Task: estimate the transition-state theory on optB88-vdW//r2SCAN+rVV10 result for the reaction O-H* + Si2Cl6 → O-SiCl3* + SiHCl3 on methylated amorphous SiO2 with 2.8 Si-CH3/nm² and 1.4 OH/nm² (model of SiOCH) (in-plane cell area 1.45 nm², pressure of the gas 10 Pa) (remark: r2SCAN+rVV10 missed its lab check on sticking probabilities; one patch of a glass that a learned potential made; the slab may have a lower form; with estimated vibrations).
Answer: log10 of the rate constant of the reaction from the adsorbed state in s⁻¹ (250 °C) -3.3